* 4H-SiC, H$_\text{C}$ defect, 4H structure, H off-center at the quasicubic C site, 1×10²⁰ defects per cm³ in the -1 charge state, ignoring scattering by free carriers, averaged over crystal directions: PBEsol (partly with r2SCAN force constants) + T-matrix and Boltzmann transport (remark: the same calculation in r2SCAN missed its lab check on dopants that give free carriers; the defect's scattering is probably a little low; from a small supercell, whose images affect the defect strongly; rough, as a distortion around the defect is nearly unstable) lattice contribution to thermal conductivity at room temperature including boundary scattering with L$_b$ = 20 nm 22.3 W/m·K, lattice contribution to thermal conductivity at room temperature including boundary scattering with L$_b$ = 100 nm 41.3 W/m·K, lattice contribution to thermal conductivity at room temperature including boundary scattering with L$_b$ = 1000 nm 58.1 W/m·K